r2SCAN + spin-orbit coupling gives VPd8Cu2 in C2/m a m_orb(V) for M ∥ [0.60 0 1] of 0.013 μB and a μ_orb of V (spins ∥ b) of 0.027 μB.

DFT-r2SCAN predicts that GaPSeS3 in P1 has a u_rms(Se) along a at 298 K of 0.098 Å, a root mean square displacement (RMSD) of Se along the crystallographic b axis at 298 K of 0.122 Å, a root mean square atomic displacement (Se, ∥ c, 298 K) of 0.137 Å, a u_rms(S) along a at 298 K of 0.112 Å, a root mean square displacement (RMSD) of S along the crystallographic b axis at 298 K of 0.110 Å and a root mean square atomic displacement (S, ∥ c, 298 K) of 0.111 Å.

DFT-r2SCAN predicts that Zn2AuSrSi in I4mm has an absolute value of the nuclear quadrupole coupling constant of gold of 249 MHz and a highest Au NQR frequency of 125 MHz.

DFT-r2SCAN gives Mn2NbTi3 in P4/mmm a mean spins by Hirshfeld partitioning (Mn) of 1.27 μB.